Q: What does r2SCAN+rVV10 give for a (001) slab of K₂SnSe₃ (space group P-1) (terminated by Se over K)?
A: The surface energy σ is 0.28 J m-2.